formula; symmetry; case; theory; ⟨d_NN⟩ [angstrom]; film thickness (nucleus to nucleus) [angstrom]; minimum distance between any two atoms [angstrom]
Mg3N4SnSr; Cm; (0 1 0) surface, t_film = 3.4 Å; r²SCAN; 2.007; 1.725; 1.924
CaGa2Mg; Fm-3m; (1 1 0) surface, t_film = 4.9 Å; r²SCAN; 2.828; 3.506; 2.639